DFT results

BaGa2Ge2 (Cmcm)
functional: PET-MAD-S 1.6 (machine-learned potential)
atomic volume: 24.1 A^3/atom

Rb2NiCl5 (I4mm), (100) surface, 17.6 Å film
functional: DFT (LDA)
ionisation energy: 6.30 eV

Cs2AgPbBr3Cl3 (Fmm2)
functional: hybrid DFT (HSE06)
atomic volume: 33.8 A^3/atom

Ni3Ag6Sb2 (C2/m)
functional: PET-OMat-S (machine-learned potential)
Hill shear modulus: 17.16 GPa
Young's modulus (Voigt–Reuss–Hill average): 48.54 GPa
maximum zone-centre vibrational frequency of the computational cell: 175.3 1/cm
Poisson's ratio (Voigt–Reuss–Hill average): 0.414
longitudinal wave velocity of the polycrystalline aggregate: 3.504 km s⁻¹
shear sound speed (polycrystalline): 1.339 km s⁻¹

Rb2PtBr2I4 (I4/mmm), substitutional Cl on the Br site, 1 in 8
functional: SevenNet-0 (machine-learned potential)
substitutional energy: -0.25 eV

Ba5InAl5 (P-6m2), neutral C interstitial defect, 33-atom cell
functional: DFT (LDA)
mean density of states in a window of roughly ±0.4 eV centred on EF: 0.661 states/eV per atom

CrSb3S8 (R-3m), sheet, 2 layers
functional: hybrid DFT (HSE06)
mean density of states in a window of roughly ±0.2 eV centred on EF: 0.216 states/eV per atom
near-EF spin polarization: -10.20 %
maximum site-projected spin moment: 2.755 μB

PtPd4Cu3 (Pmma), neutral antisite Cu on the Pt sublattice, 32-atom cell, from the pure elements
functional: DFT-PBEsol
E_f: -0.03 eV

(110)-oriented Pb2CdSSe2 surface (I4mm), 11.9 Å film
functional: hybrid DFT (HSE06)
ionisation energy: 4.77 eV

HfTaPt2Si2 (Pmn21)
functional: DFT-PBEsol
E_f: -0.96 eV per atom

Ga4AlP2As3 (P1), neutral P vacancy defect (next to 4 Ga), 30-atom cell, from the pure elements
functional: mBEEF
remark: doubtful: it includes the strain energy of another functional's geometry
E_f: 3.83 eV

MgZrRhAl (F-43m), neutral Rh-on-Mg antisite, 32-atom cell
functional: SCAN+rVV10
remark: doubtful
total magnetization of the cell: 0.435 μB
maximum site-projected spin moment: 0.185 μB

Ru7Rh2Pt5 (P3m1)
functional: MS-PBEl
mean density of states in a window of roughly ±0.4 eV centred on EF: 1.167 states/eV per atom

(001)-oriented Mg3WN3 surface (Cmcm), 4.4 Å film
functional: r2SCAN+D3(BJ)-ATM+SOC
γ_surf: 1.24 J m⁻²

(11-20)-oriented TiPo surface (P63/mmc), 7.4 Å film
functional: TM
calculated E_gap: 0.00 eV

SrYPt2Ga2 (C2/m), neutral Pt vacancy, 24-atom cell
functional: r2SCAN+SOC
mean density of states in a window of roughly ±0.4 eV centred on EF: 0.570 states/eV per atom